clean NiAl(110), Si atom (in H7NSi3; bonded to 2 H and N, and to 2 Ni and Al of the surface) of reacted trisilylamine (split into H7NSi3 (on Al and Ni) and 2 × H (on Ni)), at a coverage of 1.08/nm²; r²SCAN+rVV10 (remark: other products may be lower); height above the topmost non-hydrogen atom of the adsorbate-free surface: 1.7 Å
pristine Si(001)(2×1), band of the bend of SiH bonded to three Si (2 modes per cell) at the reacting site after the step H2O(g) → OH* + H* (at the two atoms of one dimer (bare Si and bare Si)), lateral cell size 2.4 nm²; rev-vdW-DF2 (remark: the product may have lower forms); intensity-weighted band centre (harmonic): 592 1/cm
amorphous InGaZnO4 of low density (5.53 g/cm³), O atom (bonded to 2 In and 1 Ga; 3.01 Å from the defect) at an O vacancy holding one H (charge -1; as H on metal; the missing O was bonded to 2 In, 1 Ga and 1 Zn; nearest metals Zn at 1.6 Å, In at 2.0 Å, In at 2.7 Å, Ga at 3.3 Å and Zn at 3.4 Å); DFT-r2SCAN (remark: such values missed their lab check; a learned potential made the glass; metals trap two of the electrons, and in HSE06 such forms are almost never as stable as charge +1; includes a lasting rearrangement of the glass); ¹⁷O quadrupolar coupling constant C_Q: 4.03 MHz; EFG asymmetry parameter η: 0.73
amorphous 4:2:3 indium-gallium-zinc oxide, In atom (bonded to 6 O; 3.92 Å from the defect) at interstitial H (charge +1; as a hydroxyl; nearest metals In at 2.6 Å, In at 2.7 Å, Zn at 2.9 Å, In at 3.2 Å and In at 3.3 Å); HSE06 on r²SCAN geometries (remark: such values missed their lab check, which had only other elements; a learned potential made the glass); nuclear quadrupole interaction constant C_Q(¹¹⁵In): -172 MHz
Ir, H interstitial (H_i), at the energy minimum of the migration path; RPBE (remark: the same calculation in PBEsol missed its lab check); principal value of the isotropic elastic dipole tensor, P (positive = expansive): 5.6 eV
the gas-phase dissociation LaCl3(NHMe2)⁻ → LaCl3⁻ + HNMe2; ωB97M-V//ωB97X-D3(BJ) (remark: not checked against measurements); E_diss at 0 K: 0.63 eV
Zn2SnO4 (P4122), Hf on Zn's site, on the 4a site with 6 O neighbours at a mean 2.13 Å, in the growth that favours it most, with chemical potentials relative to the elements of -5.8 eV for Hf and -0.48 eV for Zn; r²SCAN with HSE06 band edges + a hydrogenic model with r²SCAN's band mass (remark: not checked against measurements); formation energy (charge +1, Fermi level at VBM): -1.27 eV; formation energy (charge 0, Fermi level at VBM): 1.98 eV
V_O defect in the interface region of a-Al2O3 on a-InGa3Zn2O8, layer: amorphous Al2O3, distance from interface 2: 0.4 Å, bonded atoms: 2 Al + 1 Ga + 1 In; DFT-HSE06 (remark: one site in one model; one charge is only metastable; includes a wider rearrangement of the stack; not converged with the cell's size; a lower structure may be missing; this method missed its lab check; includes rebonding); vertical transition level relative to the a-InGa3Zn2O8 valence band maximum, q = +1 → +2: 1.43 eV; E_rel (q: +1 → +2, after the vertical transition): 3.10 eV; mass-weighted displacement ΔQ between charge states +2 and +1: 22.3 amu^½ Å
La-doped layered hexagonal Al0.75Sc0.25N (8.33% of cation sites, layers held flat), 0 GPa, Al32Sc12La4N48 quasirandom supercell, single configuration; r²SCAN+rVV10; average Bader charge per Al atom: 2.50 e; average Bader charge per La atom: 1.77 e; average Bader charge per Sc atom: 1.88 e; average Bader charge per N atom: -2.28 e
SiHN(C(CH3)(NCH3))(CH3)* → Me-amd* + SiH* on Si-terminated RhSi(011) (MnP-type, b < a < c), Me-amd: N,N'-dimethylacetamidinate; r²SCAN+rVV10//rev-vdW-DF2 (remark: not checked against measurements); ΔE_rxn (species adsorbed separately): 0.42 eV
surface-bound Al(CH3CH(CH2)CH3)Br2 on Al3Ti (110), Al-terminated; r²SCAN+rVV10//rev-vdW-DF2 (remark: the same calculation in rev-vdW-DF2 missed its lab check); binding energy to the surface (negative if bound): -2.07 eV; E_form using solid Al and HBr, CH4 and H2 gases as references: -1.44 eV
cyclo[CH(SiCl3)CHCHCHCH](ads) → cyclo[CH(SiCl2)CHCHCHCH](ads) + Cl(ads) over Si-terminated CoSi2 (111); harmonic transition-state theory on r²SCAN+rVV10//rev-vdW-DF2 (remark: the same calculation in rev-vdW-DF2 missed its lab check on barriers); lg(k_fwd/s⁻¹) at 200 °C: -0.4; lg(k_fwd/s⁻¹) at 300 °C: 1.9; lg(k_fwd/s⁻¹) at 400 °C: 3.6; log10 of the reverse rate coefficient in s⁻¹ per surface site at 300 °C, for unit coverages of the reacting species: -5.7; log₁₀ of the surface reaction probability per collision from the gas phase at 300 °C: -8.8
HBr/α-cristobalite SiO2(101) with 4.9 Si–CH3 nm⁻², molecular adsorption, coverage 0.61 nm⁻²; RPBE-D3//r²SCAN+rVV10 (remark: not checked against measurements); ΔE_ads (negative means binding): -0.31 eV
Sr adatom on freestanding h-BN monolayer with one B vacancy and 3 O substituents on its rim, adsorption geometry, 71-atom sheet under periodic boundary conditions; r²SCAN+rVV10; top filled electronic level, measured from the vacuum level on the side where the atom sits: -2.98 eV; absolute LUMO level on the vacuum scale, atom side: -1.76 eV
gaseous CoF(CO)3, name: tricarbonylfluorocobalt; PBE0-D3(BJ)//ωB97X-D3(BJ) (remark: not checked against measurements; a ground state's spin is unsure); vertical ionisation energy (VIE): 8.85 eV; adiabatic IP: 8.29 eV; adiabatic EA: 1.63 eV
WSi2 (I4/mmm), Cu migration by the vacancy mechanism, on W's site, paired with a vacancy of W; optB86b-vdW on r²SCAN geometries (remark: the same calculation in r2SCAN missed its lab check; may not be converged with the cell's size; an upper bound); activation energy for diffusion with a frozen-in vacancy concentration: 6.24 eV
δ-ZnCl2 (100) slab, ligand transfer Cl* + HCOOH → HCOO* + HCl, which hands HCOO to a top Zn atom (originally bonded to 4 Cl), lateral cell area of 1.82 nm²; r²SCAN+rVV10; product-state length of the new O-Zn bond: 1.92 Å
the reaction cyclo[CCH(O)CHCHCHCH]* → cyclo[CCCH(O)CHCHCH]* + H* on Rh(211); optB88-vdW//rev-vdW-DF2 (remark: not checked against measurements); ΔE_rxn (species adsorbed separately): -0.03 eV
rock-salt TiN (Fm-3m), Au on Ti's site next to a vacancy of Ti, in the lowest form on its migration path; DFT-r2SCAN (remark: not checked against measurements); P_min, lowest principal value of the elastic dipole tensor Pij (P > 0 for expansion): 8.1 eV; intermediate eigenvalue of the elastic dipole tensor (positive for lattice expansion): 14.4 eV; P1 (elastic dipole principal values ordered P1 ≥ P2 ≥ P3, positive for dilatation of the crystal): 20.9 eV
bare Cu(111), reaction Ru(tmm)(CO)3 → Ru(tmm)(CO)2* + CO* (Ru(tmm)(CO)3 = tricarbonyl(trimethylenemethane)ruthenium) at a full inhibitor layer of benzotriazole (bound by benzotriazole → C6H4N3* + ½ H2; 4.7 per nm²), less one molecule per cell,, 1.48 nm² cell; r²SCAN+rVV10 (remark: not checked against measurements; the inhibitors move aside, over an unknown barrier); saddle-point energy relative to the isolated reactants: 1.24 eV; activation barrier from the adsorbed state: 1.81 eV; transition-state energy difference between the inhibited and uninhibited surfaces (inhibited − uninhibited, each at its best site): 1.99 eV; final-state energy with products adsorbed, relative to reactants at infinite separation: 1.22 eV
amorphous Ga-Zn oxide (Ga:Zn = 1:2), Ga atom (neighbours O at 1.86, 1.89, 2.01 and 2.07 Å; nearest metal Zn at 2.84 Å; 1.97 Å from the defect) with the most spin in its sphere at an O vacancy (charge +1; the missing O was bonded to 1 Ga and 3 Zn; nearest metals Ga at 2.0 Å, Zn at 2.1 Å, Zn at 2.3 Å, Zn at 2.4 Å and Zn at 3.5 Å); DFT-r2SCAN (remark: a learned potential made the glass; this form is never the stable one in HSE06); local s spin magnetization inside the PAW sphere: 0.078 electrons; atomic p spin population (PAW sphere): 0.067 electrons; d component of the site-projected spin magnetisation (PAW sphere): 0.005 electrons
amorphous 10:1:1 indium-gallium-zinc oxide, In atom (bonded to 6 O at 2.05 to 2.43 Å), quenched sample no. 4, free of defects; DFT-r2SCAN (remark: such values missed their lab check, which had only other elements; a learned potential made the glass); nuclear quadrupole interaction constant C_Q(¹¹⁵In): -338 MHz; EFG asymmetry parameter η: 0.41
MoOF5(OH)²⁻ (aq), pentagonal bipyramid, 2S+1 = 1; ωB97M-V/SMD//B3LYP-D4 with 12 explicit outer waters; total charge on the outer waters from IAO population analysis: -0.29 e
rutile TiO2 supercell (8 formula units) containing 1 oxygen vacancy and 2 Ga substituting for Ti, IrO2-clamped (110) epitaxial film, most stable arrangement identified, space group P1, ideal rutile axis convention with a ≤ b; DFT (LDA) (remark: the same calculation in r2SCAN+rVV10 missed its lab check; for one orientation of the dopants; the cell is polar, so this may be a frozen ferroelectric's response; r2SCAN+rVV10 missed a lab check of how strain shifts anatase's soft mode; undoped rutile TiO2 comes out much too soft); frequency of the a-polarised soft phonon: 94 1/cm; frequency of the soft mode polarized along b: 84 1/cm; c-axis soft-mode frequency: 75 1/cm; soft-mode fraction of the ionic dielectric tensor component ε_ion,aa: 0.12; soft-mode fraction of the ionic dielectric tensor component ε_ion,bb: 0.17; Δε_soft/ε_ion along c: 0.24